Compound	Symmetry	Case	Theory	Remark	Result
La2CuAgPt4Zn4	#10	-	SevenNet-0 (machine-learned potential)	-	transverse acoustic velocity v_T in polycrystalline form 1.752 km/s; Θ_D (elastic) 223.0 K
V4WRu	Cmmm	-3% biaxial strain in the (001) plane	DFT-HSE06	-	volume per atom 13.0 Å^3/atom
Pd2Cu3In3	#189	-	PET-OMat-S (machine-learned potential)	doubtful: it relaxed to a cell whose proportions differ from the given one's by over 8%	elastic constant C44 41.15 GPa; isotropic Poisson ratio (VRH) 0.397; longitudinal sound velocity v_l (polycrystalline) 3.748 km/s; transverse acoustic velocity v_T in polycrystalline form 1.549 km/s; Θ_D (elastic) 201.7 K
Ga3AlAs2Sb2	R3m	+1% uniaxial strain along [1-100]	DFT-r2SCAN	-	lowest optical phonon frequency at Γ (imaginary shown as negative) 42.01 cm-1